Simulation summary

* Na2CdO2 [C2/c], ion: Na, by: vacancy, directions: 1: r2SCAN (on a learned potential's structures, which DFT didn't relax again where its forces were small, with any size correction from that potential's own relaxations) migration barrier for Na by vacancies 0.27 eV